## intermetallic Fe5Al6 (Immm, No. 71), +1% biaxial strain in the (010) plane
PBEsol results
cell parameter a: 4.031 Å
lattice constant b: 5.835 Å
lattice parameter c: 11.95 Å
density ρ: 5.213 g/cm3
average nearest-neighbour interatomic distance: 2.443 Å
d_min(Al–first shell): 2.434 Å

## intermetallic Y4RuNi3 (I4/mmm, No. 139), +1.5% biaxial strain in the (001) plane
PBEsol results
DOS within ~0.4 eV of EF: 0.626 states/eV per atom
strain-induced change in total energy: 4.056 meV/atom
⟨σ∥⟩ (tension positive): 2.486 GPa

## intermetallic MnRhAu (P4/nmm, No. 129)
MACE-MPA-0 (machine-learned potential) results
Hill-averaged shear modulus GH: 44.33 GPa
Hill-averaged Young's modulus: 120.0 GPa
second-order elastic constant C11: 194.8 GPa
second-order elastic constant C12: 84.95 GPa
second-order elastic constant C13: 125.2 GPa
second-order elastic constant C33: 167.9 GPa

## intermetallic VCrFe (P4/nmm, No. 129)
LDA results
volume: 11.1 Å^3/atom

## scandium bismuth gallium oxide (ScBiGa2O6) (P-3, No. 147), on the lattice of YScGa2O6
r²SCAN results
average nearest-neighbour interatomic distance: 1.969 Å
mean distance between the Bi site and its first-shell neighbors: 2.372 Å

## indium telluride (InTe) (Fm-3m, No. 225)
LDA results
DOS within ~0.2 eV of EF: 0.441 states/eV per atom
average vF: 10.53 10⁵ m/s

## GaBN2 (P-4m2), +1% uniaxial strain along [110]
r²SCAN results
remark: doubtful: the result may have an error that comes from the set-up or the analysis
effective mass of electrons: 0.46 m_e

## InAl4As4Sb (R3m), -0.5% biaxial strain in the (0001) plane
HSE06 results
calculated energy band gap: 1.33 eV

## rubidium indium bismuth bromide (Rb2InBiBr6) (Fm-3m, No. 225)
PBEsol results
remark: doubtful: the gap is so narrow that the bands may be inverted
reciprocal of the direction-averaged inverse hole effective mass: 0.025 m_e

## V2Ir3Hg (P4/mmm), on the lattice of V2Ir3Zn
r²SCAN results
DOS within ~0.2 eV of EF: 0.838 states/eV per atom

## gadolinium copper oxide (GdCu2O4) (I4_1/a, No. 88)
MACE-MPA-0 (machine-learned potential) results
bulk elastic modulus: 149 GPa

## Sr2CaPBi (P4/mmm), at 3 GPa
HSE06 results
volume: 33.3 Å^3/atom

## β-InSe (P6_3/mmc, No. 194), started as P63/mmc
r2SCAN+D3(BJ) results
second-order elastic constant C33: 33.09 GPa
second-order elastic constant C44: 8.48 GPa
polycrystalline Poisson's ratio ν (Hill average): 0.268

## intermetallic Ni2Co7 (Immm, No. 71), +2% biaxial strain in the (100) plane
PBEsol results
DOS within ~0.2 eV of EF: 1.096 states/eV per atom
spin polarization near the Fermi level: -72.17 %
highest spin moment of any atom: 1.730 μ_B
strain-induced change in total energy: 12.01 meV/atom
⟨σ∥⟩ (tension positive): 8.945 GPa

## zirconium tantalum gallium carbide (ZrTaGaC) (P-3m1, No. 164)
LDA results
remark: doubtful: it includes the strain energy of another functional's geometry
formation energy from the elements: -0.69 eV atom⁻¹

## Cd2Hg2SeTe3 (P3m1)
HSE06 results
calculated energy band gap: 0.33 eV

## intermetallic WCu5 (Amm2, No. 38)
PBEsol results
formation energy from the elements: 0.23 eV atom⁻¹

## AgCu2PS4 (I-42m, No. 121)
WC results
volume: 18.2 Å^3/atom

## V2Pt3S6Se4 (P3m1, No. 156)
r2SCAN+D3(BJ) results
volume: 19.4 Å^3/atom

## magnesium copper gallium selenide (Mg2CuGaSe4) (I-4, No. 82), at 2 GPa
PBEsol results
absorption edge at α = 10 μm⁻¹: 2.204 eV
spectral reflectance at 589 nm: 27.35 %
index of refraction at 589 nm: 3.158
imaginary part of the refractive index at 589 nm: 0.317
index of refraction at 193 nm: 2.159
imaginary part of the refractive index at 193 nm: 2.210

## intermetallic CoPd (R-3m, No. 166), at 10 GPa
LDA results
DOS within ~0.2 eV of EF: 1.089 states/eV per atom
average vF: 3.573 10⁵ m/s
spin polarization near the Fermi level: -72.20 %
highest spin moment of any atom: 1.826 μ_B
lab value: CoPd (phase not stated) at ambient pressure: ordered moment = 2 μB (for Co, neutron diffraction)

## ordered GeSe0.5Te0.5 (Cm, No. 8)
LAK results
effective mass of electrons: 0.29 m_e

## Ge2Bi2Te5 (Cm, No. 8), +1.6% biaxial strain in the (100) plane, other dimensions held
HSE06 results
calculated lowest direct bandgap: 0.567 eV
strain-induced change in total energy: 4.338 meV/atom
⟨σ∥⟩ (tension positive): 1.297 GPa

## β-Al2TiO5 (Cmcm, No. 63)
r²SCAN results
longest O bond length in the first coordination shell: 2.140 Å